Simulation summary

## GaBP₂ (P4̄m2), uniaxially strained by -1.6% along [100]
HSEsol results
calculated band gap: 0.9 eV